First-principles data

compound, system, method, remark, result
alpha-cristobalite SiO2(101) with 4.9 surface Si-H sites/nm², "reaction Si-H* + RuCp2 → Si-Ru(C5H5)* + CpH (RuCp2 = bis(cyclopentadienyl)ruthenium), 1.63 nm² slab cell, gas phase at 10 Pa", transition-state theory on rev-vdW-DF2//r2SCAN+rVV10, this method missed its lab check on sticking probabilities, "log10(r_net / s⁻¹) per site at 150 °C, competing reactions neglected -23.5; log10(r_net / s⁻¹) per site at 250 °C, competing reactions neglected -18.2; log10(r_net / s⁻¹) per site at 350 °C, competing reactions neglected -14.8; log10(r_net / s⁻¹) per site at 450 °C, competing reactions neglected -12.4"
amorphous HfO2 with 6.7 OH per nm², "reaction O-H* + ZrCl4 → O-ZrCl3* + HCl at a full inhibitor layer of (dimethylamino)trimethylsilane (bound by SiMe3(NMe2) + H* → SiC3H9* + C2H7N; 2.5 per nm²), 1.19 nm² cell, gas at 10 Pa", transition-state theory on r2SCAN+rVV10, not checked against measurements; one patch of a glass that a learned potential made; with estimated vibrations, "log10(r_net / s⁻¹) per site at 150 °C, competing reactions neglected 1.8; log10(r_net / s⁻¹) per site at 250 °C, competing reactions neglected 1.2; log10(r_net / s⁻¹) per site at 350 °C, competing reactions neglected 0.7"
bare W(110), "reaction C8H18O3P* → C8H18O2P* + O* at a full inhibitor layer of octylphosphonic acid (bound by OctPO3H2 → PC8H18O3* + ½ H2; 5.4 per nm²), 1.48 nm² cell", transition-state theory on optB88-vdW//r2SCAN+rVV10, "r2SCAN+rVV10 missed its lab check on layers' densities and losses; an unconfirmed saddle; faster ways of decomposing weren't searched; the product can fall back, so it assumes a further step that takes 1 s; the products may lie far above their lowest places; the saddle covers only part of the step; with estimated vibrations", "log10(r_net / s⁻¹) per site at 150 °C, competing reactions neglected 1.2; log10(r_net / s⁻¹) per site at 250 °C, competing reactions neglected 1.7; log10(r_net / s⁻¹) per site at 350 °C, competing reactions neglected 1.4; log10(r_net / s⁻¹) per site at 450 °C, competing reactions neglected 1.2"
bare Cu(111), "reaction Ta(NtBu)(NMe2)3 → Ta(NtBu)(NMe2)2* + NMe2* (Ta(NtBu)(NMe2)3 = (tert-butylimido)tris(dimethylamido)tantalum), 1.48 nm² cell, gas at 10 Pa", transition-state theory on r2SCAN+rVV10, "this method missed its lab check on sticking probabilities; the product can fall back, so it assumes a further step that takes 1 s", "log10(r_net / s⁻¹) per site at 150 °C, competing reactions neglected 1.8; log10(r_net / s⁻¹) per site at 250 °C, competing reactions neglected 1.7; log10(r_net / s⁻¹) per site at 350 °C, competing reactions neglected -0.8; log10(r_net / s⁻¹) per site at 450 °C, competing reactions neglected -2.8"
pristine TiN(100), "reaction ZnEt2 → ZnEt* + Et* (ZnEt2 = diethylzinc) at a full inhibitor layer of butanethiol (bound by BuSH → C4H9S* + ½ H2; 5.6 per nm²), less one molecule per cell,, 1.78 nm² slab cell, gas phase at 10 Pa", transition-state theory on r2SCAN+rVV10, "not checked against measurements; from a constrained structure, not a true saddle; other bonds change too; the inhibitors move aside, over an unknown barrier; the product can fall back, so it assumes a further step that takes 1 s; the reference layer relaxed to a lower form; the top may be a constrained point on the way into the layer; with estimated vibrations", "log10(r_net / s⁻¹) per site at 150 °C, competing reactions neglected -9.4; log10(r_net / s⁻¹) per site at 250 °C, competing reactions neglected -10.2; log10(r_net / s⁻¹) per site at 350 °C, competing reactions neglected -10.7"
amorphous Si3N4 with 4.3 NH2 and 4.3 NH per nm², "reaction N-H* + MoCl5 → N-MoCl4* + HCl at a full inhibitor layer of phenol (bound by phenol → C6H5O* + H*; 1.7 per nm²), 1.16 nm² cell, gas at 10 Pa", transition-state theory on rev-vdW-DF2//r2SCAN+rVV10, not checked against measurements; its edge-sharing tetrahedra may be unusually reactive; one patch of a glass that a learned potential made; the slab has a lower form; with estimated vibrations, "log10(r_net / s⁻¹) per site at 250 °C, competing reactions neglected 2.1; log10(r_net / s⁻¹) per site at 400 °C, competing reactions neglected 1.2; log10(r_net / s⁻¹) per site at 550 °C, competing reactions neglected 0.6"
"Ru (0001), bare", "reaction C6H13S* → C6H13* + S* at a full inhibitor layer of hexanethiol (bound by HexSH → C6H13S* + ½ H2; 5.7 per nm²), lateral cell area: 1.57 nm²", transition-state theory on rev-vdW-DF2//r2SCAN+rVV10, "r2SCAN+rVV10 missed its lab check on layers' densities and losses; the loss may only thin the layer; the product can fall back, so it assumes a further step that takes 1 s; the products may lie far above their lowest places; with estimated vibrations", "log10(r_net / s⁻¹) per site at 150 °C, competing reactions neglected -3.7; log10(r_net / s⁻¹) per site at 250 °C, competing reactions neglected -3.0; log10(r_net / s⁻¹) per site at 350 °C, competing reactions neglected -2.6"